Calculated properties

Compound, Space group, Case, Method, Remark, Result
HfBaSe3, Cmcm, "(010) face, thickness t = 10.7 Å", HSE, -, average nearest-neighbor distance ⟨d_NN⟩ 2.715 angstrom; film thickness (nucleus to nucleus) 8.313 angstrom; minimum nearest-neighbour distance 2.516 angstrom
Al2InB2As5, Cm, "(010) face, thickness t = 7.5 Å", HSE, -, average nearest-neighbor distance ⟨d_NN⟩ 2.224 angstrom; film thickness (nucleus to nucleus) 6.864 angstrom; minimum nearest-neighbour distance 2.035 angstrom
Ga2Ca3Ge2, Immm, "(010) face, thickness t = 4.4 Å", r²SCAN, -, average nearest-neighbor distance ⟨d_NN⟩ 2.663 angstrom; film thickness (nucleus to nucleus) 2.981 angstrom; minimum nearest-neighbour distance 2.431 angstrom
Ni2ScSb, P63/mmc, "(10-10) face, thickness t = 7.2 Å", r²SCAN, -, average nearest-neighbor distance ⟨d_NN⟩ 2.457 angstrom; film thickness (nucleus to nucleus) 5.547 angstrom; minimum nearest-neighbour distance 2.331 angstrom
RuTa5, P4/mmm, "(110) face, thickness t = 6.8 Å", r²SCAN, -, average nearest-neighbor distance ⟨d_NN⟩ 2.727 angstrom; film thickness (nucleus to nucleus) 4.599 angstrom; minimum nearest-neighbour distance 2.586 angstrom
Sr2FeTaO6, P21/c, "(010) surface, 5.6 Å film", HSE, not the ground state, average nearest-neighbor distance ⟨d_NN⟩ 1.984 angstrom; film thickness (nucleus to nucleus) 4.738 angstrom; minimum nearest-neighbour distance 1.800 angstrom
CuIrMg3, Cmcm, "(100) face, thickness t = 4.4 Å", r²SCAN, -, average nearest-neighbor distance ⟨d_NN⟩ 2.569 angstrom; film thickness (nucleus to nucleus) 3.930 angstrom; minimum nearest-neighbour distance 2.527 angstrom
Fe3S, I-4, "(100) face, thickness t = 8.9 Å", GGA-PBEsol, -, average nearest-neighbor distance ⟨d_NN⟩ 2.214 angstrom; film thickness (nucleus to nucleus) 8.783 angstrom; minimum nearest-neighbour distance 2.137 angstrom
Pd3Mo, R-3m, "(10-10) face, thickness t = 7.9 Å", r²SCAN, -, average nearest-neighbor distance ⟨d_NN⟩ 2.645 angstrom; film thickness (nucleus to nucleus) 7.378 angstrom; minimum nearest-neighbour distance 2.488 angstrom
PdMgSr, Pnma, "(100) face, thickness t = 15.0 Å", r²SCAN, -, average nearest-neighbor distance ⟨d_NN⟩ 2.858 angstrom; film thickness (nucleus to nucleus) 14.21 angstrom; minimum nearest-neighbour distance 2.547 angstrom
NbMo, -, "(110) film, about 9 Å thick, with W for the outermost Nb", GGA-PBEsol, -, average nearest-neighbor distance ⟨d_NN⟩ 2.644 angstrom; thickness between the outermost atoms 6.547 angstrom; shortest interatomic distance between a substituted site and the remainder of the film 2.628 angstrom
Y2CuGa, Fm-3m, "(110) surface, 7.4 Å film", r²SCAN, -, average nearest-neighbor distance ⟨d_NN⟩ 2.957 angstrom; film thickness (nucleus to nucleus) 5.219 angstrom; minimum nearest-neighbour distance 2.809 angstrom
Mo3W2Nb, Cmmm, "(010) face, thickness t = 9.5 Å", r²SCAN, -, average nearest-neighbor distance ⟨d_NN⟩ 2.658 angstrom; film thickness (nucleus to nucleus) 7.703 angstrom; minimum nearest-neighbour distance 2.619 angstrom
YHf4Ru5, P4/mmm, "(110) surface, 4.6 Å film", r²SCAN, -, average nearest-neighbor distance ⟨d_NN⟩ 2.629 angstrom; film thickness (nucleus to nucleus) 2.611 angstrom; minimum nearest-neighbour distance 2.557 angstrom
Pd8NbTi2, C2/m, "(100) face, thickness t = 13.2 Å", r²SCAN, -, average nearest-neighbor distance ⟨d_NN⟩ 2.608 angstrom; film thickness (nucleus to nucleus) 11.80 angstrom; minimum nearest-neighbour distance 2.458 angstrom
InFeZr2, -, "(110) film, slab thickness of about 9 Å, indexed in the ordered cell, In atoms nearest the surface replaced with Ga", GGA-PBEsol, -, average nearest-neighbor distance ⟨d_NN⟩ 2.656 angstrom; thickness between the outermost atoms 6.581 angstrom; shortest interatomic distance between a substituted site and the remainder of the film 3.004 angstrom